compound & space group & system & method & ρ$_{0λ}$ along c [10⁻¹⁶ Ω m²] \\
\hline
fcc Ca & Fm$\bar{3}$m, No. 225 & ε$_{biax}$ = +2% in the (111) plane, all other strains zero & PBE+D4 & 12.39 \\